We ran HSE06 ΔSCF on r²SCAN+rVV10 geometries on an O atom (bonded to H and C, and to Cu of the surface; donating an H bond to O) of intact adsorbed EtOH on clean Cu2O(111) (surface coverage 0.81 nm⁻²) (remark: not checked against measurements; another termination may be more stable; the surface is metastable, as it has a lower form; includes a rearrangement of the slab) and found that its O 1s core-level binding-energy shift from O bonded to H and C in ethanol vapor is -0.04 eV.
We ran r²SCAN ΔSCF on r²SCAN+rVV10 geometries on an O atom (in C3H7O; bonded to C, and to Si of the surface) of reacted acetone (turned into C3H7O (with H from the slab, on Si)) on hydrogen-terminated silicon (111) with one hydrogen atom on each outermost silicon atom (surface coverage 0.87 nm⁻²) (remark: not checked against measurements; other products may be lower) and found that its core-level O 1s binding-energy shift (relative to O bonded to C in gaseous acetone) is -1.68 eV, its initial-state part of the O 1s shift (relative to O bonded to C in gaseous acetone) is 0.65 eV and its final-state (screening) part of the O 1s shift (relative to O bonded to C in gaseous acetone) is -2.33 eV.
When Ge on Al's site next to Mg on Al's site in α-Al2O3 in R-3c (charge 0, atom: O with 2 Al at 1.84 to 1.88 Å, 1 Ge at 1.92 Å and 1 Mg at 2.13 Å, 1.9 Å from the defect) is calculated with HSE06 ΔSCF on r²SCAN geometries (remark: such values missed their lab check), the binding-energy shift of the O 1s photoemission peak from its position in the defect-free material is 0.02 eV.
We ran HSE06 ΔSCF on r²SCAN geometries on an O atom (neighbours Zn at 1.94 Å (which has 4 O), Ga at 1.98 Å (6 O), Zn at 2.07 Å (5 O), Ga at 2.11 Å (5 O); 2.52 Å from the defect) at interstitial H (charge -1; as H on metal; nearest metals Ga at 1.6 Å, Zn at 2.1 Å, Ga at 2.9 Å, Zn at 3.0 Å and Zn at 3.3 Å) in amorphous GaZnO_x (Ga/Zn = 1/1) (remark: not checked against measurements; a learned potential made the glass; usually not the lowest form at this charge; without the cell's charged background, about 0.2 eV higher per unit of positive charge) and found that its O 1s XPS binding energy shift vs. the mean over O atoms in the defect-free film is -0.85 eV.
We ran PBEsol ΔSCF on HSE06 geometries on an O atom (bonded to 2 Al at 1.80 to 1.83 Å and 1 Zr at 2.17 Å; 4.7 Å from the defect's centre; 0.1 Å into the amorphous ZrO2 from the interface) at an O vacancy (charge +2; 0.9 Å into the amorphous Al2O3 from the interface) in a stack of a-ZrO2/a-Al2O3 stack (remark: atoms' shifts narrowly missed their lab check; one small model of the interface; includes a wider rearrangement of the stack; atoms move off their sites) and found that its O 1s chemical shift from the average binding energy in the bulk-like region of the amorphous ZrO2 in the absence of the defect is 1.24 eV, its initial-state O 1s CLS vs. the mean line of the defect-free a-ZrO2 interior is 0.53 eV and its final-state relaxation component of the oxygen 1s photoemission shift from the average line inside the amorphous ZrO2 before the defect is introduced is 0.71 eV.
When an O atom (bonded to 1 Si at 1.70 Å and 2 Al at 1.90 to 1.96 Å; 2.7 Å from the defect's centre; 0.8 Å into the amorphous Al2O3 from the interface at the Si face (0001) of 4H-SiC) at interstitial H (charge -1; 2.8 Å into the amorphous Al2O3 from the interface at the Si face (0001) of 4H-SiC) in a stack of Al2O3 layer on the 4H-SiC(0001) surface is calculated with PBEsol ΔSCF on HSE06 geometries (remark: atoms' shifts narrowly missed their lab check; one small model of the interface; includes a wider rearrangement of the stack; atoms move off their sites), the O 1s core-level shift relative to the same atom in the defect-free structure is 1.25 eV, the O 1s chemical shift due to initial-state effects, relative to the same atom in the defect-free system is 1.37 eV and the ΔEB^final(O 1s), screening term only, vs. the same atom without the defect is -0.12 eV.
When an O atom (bonded to C and Si) of intact adsorbed Si(nPr)(OMe)3 on bare Ru(0001) (coverage 0.63 per nm²) is calculated with PBEsol ΔSCF on r²SCAN+rVV10 geometries (remark: not checked against measurements), the core-level O 1s binding-energy shift (relative to O bonded to C and Si in gaseous Si(nPr)(OMe)3, after adding the adsorbate-free surface's work function) is 0.34 eV.
When the Ag-Mg pair (Ag_Zn–Mg_Zn) in ZnO (charge -1, atom: O with 1 Mg at 1.91 Å, 2 Zn at 1.91 Å and 1 Ag at 2.28 Å, 1.9 Å from the defect) is calculated with PBEsol ΔSCF on r²SCAN geometries (remark: such values missed their lab check), the binding-energy shift of the O 1s photoemission peak from its position in the defect-free material is -1.14 eV.
When an O atom (of a hydroxyl; neighbours Zn at 1.98 Å (which has 4 O), In at 2.23 Å (6 O), In at 2.27 Å (6 O); H at 0.969 Å; 0.97 Å from the defect) at an O vacancy holding two H (charge +2; as one H on metal and a hydroxyl; the missing O was bonded to 3 In and 1 Zn; nearest metals In at 2.1 Å, In at 2.1 Å, In at 2.6 Å, Zn at 2.9 Å and In at 3.2 Å) in amorphous InZnO_x (In/Zn = 2/1) is calculated with r²SCAN ΔSCF (remark: a learned potential made the glass; without the cell's charged background, about 0.2 eV higher per unit of positive charge), the O 1s XPS binding energy shift vs. the mean over O atoms in the defect-free film is 2.04 eV.
We ran LAK ΔSCF on r²SCAN geometries on an O atom (neighbours Ga at 1.78 Å (which has 4 O), Ga at 1.79 Å (4 O); 3.12 Å from the defect) at an O vacancy (charge +2; the missing O was bonded to 2 In and 1 Ga; nearest metals In at 2.2 Å, In at 2.3 Å, Ga at 2.8 Å, Ga at 3.3 Å and Ga at 3.5 Å) in amorphous In-Ga oxide (In:Ga = 1:2) (remark: not checked against measurements; a learned potential made the glass; includes a lasting rearrangement of the glass; without the cell's charged background, about 0.2 eV higher per unit of positive charge) and found that its O 1s XPS binding energy shift vs. the mean over O atoms in the defect-free film is -0.46 eV.
When an O atom (neighbours In at 2.07 Å (which has 5 O), In at 2.13 Å (6 O), In at 2.15 Å (6 O), In at 2.54 Å (4 O); 3.6 Å from the defect) at an O vacancy holding one H (charge -1; as H on metal; the missing O was bonded to 1 In and 2 Ga; nearest metals Ga at 1.7 Å, In at 1.8 Å, Ga at 2.1 Å, Ga at 3.0 Å and Ga at 3.5 Å) in amorphous In-Ga-Zn oxide (In:Ga:Zn = 2:3:1) is calculated with r²SCAN ΔSCF (remark: not checked against measurements; a learned potential made the glass; the structure isn't a minimum in HSE06; metals trap two of the electrons, and in HSE06 such forms are almost never as stable as charge +1; includes a lasting rearrangement of the glass; without the cell's charged background, about 0.2 eV higher per unit of positive charge), the O 1s XPS binding energy shift vs. the mean over O atoms in the defect-free film is -0.61 eV.
We ran r²SCAN ΔSCF on r²SCAN+rVV10 geometries on an O atom (bonded to C, and to Mo of the surface) of intact adsorbed Cr(CO)6 on bare Mo(110) (coverage 0.89 per nm²) (remark: not checked against measurements) and found that its O 1s BE shift (after adding the work function of the surface without adsorbates, reference: O attached to C in Cr(CO)6 vapor) is -4.75 eV, its O 1s BE shift, initial-state part (adsorbate-free surface WF added, reference: O bonded to C in gas-phase Cr(CO)6) is -1.44 eV and its O 1s BE shift due to final-state effects, referenced to O bound to C in Cr(CO)6 vapor (WF of the adsorbate-free surface added to the BE) is -3.31 eV.
We ran PBEsol ΔSCF on HSE06 geometries on an O atom (bonded to 1 Ga at 1.97 Å and 2 Hf at 2.09 to 2.16 Å; 2.5 Å from the defect's centre; 0.6 Å into the amorphous HfO2 from the interface) at an O vacancy (charge 0; 0.5 Å into the amorphous In3GaZn2O8 from the interface) in a stack of a-HfO2/a-In3GaZn2O8 stack (remark: atoms' shifts narrowly missed their lab check; one small model of the interface) and found that its O 1s core-level shift relative to the same atom in the defect-free structure is -0.17 eV, its O 1s chemical shift due to initial-state effects, relative to the same atom in the defect-free system is 0.08 eV and its ΔEB^final(O 1s), screening term only, vs. the same atom without the defect is -0.25 eV.
When C on O's site next to In on Hf's site in monoclinic HfO2 in P21/c (charge +3, on the O site with 3 Hf at 2.04 to 2.14 Å, atom: O with 1 C at 1.40 Å and 2 Hf at 2.13 to 2.18 Å, 1.4 Å from the defect) is calculated with HSE06 ΔSCF on r²SCAN geometries (remark: such values missed their lab check), the O 1s binding energy shift with respect to the corresponding site in the pristine bulk is 2.47 eV and the O 1s core-level binding energy shift relative to the average over O sites in the perfect crystal is 2.21 eV.
When the O atom (of those within 4 Å) whose 1s level changes most at an O vacancy (charge +2) in a-In–Ga–Zn–O with cation ratio In:Ga:Zn = 2:1:2 is calculated with LAK ΔSCF on r²SCAN geometries (remark: not checked against measurements; a learned potential made the glass; without the cell's charged background, about 0.2 eV higher per unit of positive charge; some sites include a lasting rearrangement of the glass), the O 1s core-level shift (CLS) from the mean O 1s binding energy of the defect-free film, averaged over the 3 sites with 3 In and 1 Zn nearest neighbours is 0.53 eV and the mean shift in O 1s core-electron binding energy (ΔCEBE) across the 4 sites whose first coordination shell is 1 In, 1 Ga and 1 Zn, measured from the O average in the defect-free film is 0.83 eV.
When an O atom (bonded to 2 Si at 1.61 to 1.63 Å with an angle of 142°; 3.0 Å from the defect's centre; 1.3 Å into the amorphous SiO2 from the interface) at a Si dangling bond (backed by three O) (charge 0; spin moment 1 μB; 1.2 Å into the amorphous SiO2 from the interface) in a stack of model structure 2 for the SiO2-on-Si(111) system is calculated with HSE06 ΔSCF (remark: atoms' shifts narrowly missed their lab check; one small model of the interface; the mean of any spin-split line), the O 1s core-level shift relative to the same atom in the defect-free structure is 0.00 eV.
When an O atom (of a hydroxyl; neighbours Ga at 1.89 Å (which has 4 O), Zn at 2.03 Å (4 O), Zn at 2.13 Å (5 O); H at 1.018 Å; 1.02 Å from the defect) at interstitial H (charge +1; as a hydroxyl; nearest metals Ga at 2.2 Å, Zn at 2.4 Å, Zn at 2.4 Å, Zn at 2.5 Å and In at 2.7 Å) in amorphous phase of InGaZnO4 (3 K/ps quench) is calculated with r²SCAN ΔSCF (remark: a learned potential made the glass; without the cell's charged background, about 0.2 eV higher per unit of positive charge), the O 1s XPS binding energy shift vs. the mean over O atoms in the defect-free film is 1.03 eV.
When an O atom (neighbours Ga at 1.87 Å (which has 5 O), Ga at 1.92 Å (5 O), In at 2.10 Å (5 O)) in a-In–Ga–Zn–O with cation ratio In:Ga:Zn = 1:4:1 (sample 8, generated by quenching, no defect introduced) is calculated with LAK ΔSCF on r²SCAN geometries (remark: not checked against measurements; a learned potential made the glass), the O 1s XPS binding energy shift vs. the mean over O atoms in the defect-free film is -0.26 eV.
When an O atom (neighbours Ga at 1.87 Å (which has 4 O), Zn at 2.08 Å (4 O), In at 2.18 Å (6 O), In at 2.40 Å (6 O); 2.6 Å from the defect) at an O vacancy (charge +2; the missing O was bonded to 1 In and 2 Ga; nearest metals In at 2.4 Å, Ga at 2.4 Å, Zn at 2.7 Å, Zn at 2.8 Å and Zn at 3.0 Å) in amorphous In-Ga-Zn oxide (In:Ga:Zn = 1:2:1) is calculated with r²SCAN ΔSCF (remark: not checked against measurements; a learned potential made the glass; without the cell's charged background, about 0.2 eV higher per unit of positive charge), the O 1s XPS binding energy shift vs. the mean over O atoms in the defect-free film is 0.05 eV.
We ran PBEsol ΔSCF on r²SCAN+rVV10 geometries on an O atom (in C2CoNO3; bonded to C; one of 2 alike) of the adsorbed product of the step Co(CO)3(NO) → Co(CO)2(NO)* + CO on α-cristobalite SiO2(101) with 4.9 Q³ silanols/nm² (surface coverage 0.61 nm⁻²) (remark: not checked against measurements; the product may have lower forms) and found that its O 1s binding energy shift relative to O bonded to C in gas-phase Co(CO)3(NO) is -1.04 eV.
We ran HSE06 ΔSCF on an O atom (bonded to 1 Ga at 1.96 Å, 1 Hf at 2.02 Å and 2 Zn at 2.11 to 2.14 Å; 5.0 Å from the defect's centre; 0.3 Å into the amorphous InGa3Zn2O8 from the interface) at an O vacancy (charge +2; 1.1 Å into the amorphous HfO2 from the interface) in a stack of a-HfO2/a-InGa3Zn2O8 stack (remark: atoms' shifts narrowly missed their lab check; one small model of the interface; includes a wider rearrangement of the stack) and found that its O 1s chemical shift from the average binding energy in the bulk-like region of the amorphous InGa3Zn2O8 in the absence of the defect is 0.63 eV.
We ran HSE06 ΔSCF on r²SCAN+rVV10 geometries on a surface O atom (bonded to O and 4 La; 2.2 Å below the adsorbate-free surface's top heavy atom) beside reacted ClF3 (split into ClF (on La) and 2 × F (on La)) on adsorbate-free hexagonal La2O3(0001) (surface coverage 0.83 nm⁻²) (remark: its lab check passed, but had no case like this; the substrate's O line converged slowly; other products may be lower; a little less sure, as it converged slowly) and found that its O 1s core-level shift with respect to the substrate line is 3.15 eV.
We ran HSE06 ΔSCF on an O atom (bonded to 1 H at 0.98 Å, 1 Si at 1.66 Å and 1 Hf at 2.35 Å; bonded to the added H; 0.7 Å into the amorphous SiO2 from the interface) at interstitial H (charge +1; 0.9 Å into the amorphous SiO2 from the interface) in a stack of amorphous HfO2 on amorphous SiO2 (remark: atoms' shifts narrowly missed their lab check; one small model of the interface; includes this model's interface dipole) and found that its O 1s chemical shift from the average binding energy in the bulk-like region of the amorphous HfO2 in the absence of the defect is 3.10 eV.
When an O atom (bonded to C, and to 3 Ta of the surface) of intact adsorbed acetic acid on adsorbate-free Ta(110) (surface coverage 0.81 nm⁻²) is calculated with RPBE ΔSCF on r²SCAN+rVV10 geometries (remark: not checked against measurements; at best metastable, as a reacted form is lower), the O 1s BE shift (after adding the work function of the surface without adsorbates, reference: O attached to C in AcOH vapor) is -1.28 eV.